With GGA-PBEsol, we obtain for a neutral Sb vacancy in zinc-blende InSb [F-43m] (32-atom cell) a calculated gap between filled and empty levels of 0.000 eV.
Calculations on yttrium monoaluminate (YAlO₃) [Imma] with SevenNet-l3i5 (machine-learned potential) yield a formation energy of -3.3 eV/atom. Experiment gives YAlO3 (perovskite, Pnma) a formation enthalpy of -3.7589 eV/atom (298 K).
With WC, we obtain for a neutral O interstitial in FeAl6 [Cmcm] (28-atom cell, Al-rich) (remark: doubtful: it includes the strain energy of another functional's geometry) a formation energy of -2.3 eV.
Calculations on B on the N site (next to 1 Hf, 1 Ti and 4 Zr) in Ti₂Zr₂HfN₅ [Cm] (1 in 15) with GGA-PBE (remark: doubtful: it includes the strain energy of another functional's geometry) yield a substitution energy of 2.6 eV.
With DFT-LDA, we obtain for HfGeSi₄N₈ [Pm] (remark: doubtful: it includes the strain energy of another functional's geometry) a formation energy of -1.2 eV/atom.
With HSE06@PBE, we obtain for the (112̄0) surface plane of lanthanum yttriate (LaYO₃) [P3m1] (5.7 Å film) an ionization energy of 5.0 eV.
With r²SCAN, we obtain for ScInO₃(112̄0) surface [R3c] (10.9 Å film) an ionization energy of 6.8 eV.
With r²SCAN+SOC, we obtain for PtLaGe(110) surface [I4₁md] (6.0 Å film) a density of states within about 0.2 eV of the Fermi level of 0.627 states/eV per atom.
With GGA-PBE, we obtain for a neutral vacancy on the O sublattice (site 4 of 6) in SnGa₄SiO₁₀ [Amm2] (48-atom cell, from the pure elements) (remark: doubtful: it includes the strain energy of another functional's geometry) a formation energy of 4.4 eV.
Calculations on Hf4BNO2 [P2/m] with GGA-PBEsol yield a density of 13.35 g/cm³, a mean distance to the nearest neighbour of 2.259 Å, a mean distance from B to its 6 nearest neighbours of 2.244 Å and a mean distance from N to its 6 nearest neighbours of 2.232 Å.
With r²SCAN+D3(BJ), we obtain for a sheet of TiHfS₄ [C2/c] (2 layers) an ionization energy of 6.4 eV.
Calculations on Ni₂GeSi(010) surface [Pmc2₁] (17.2 Å film) with GGA-PBE yield a work function of 4.3 eV.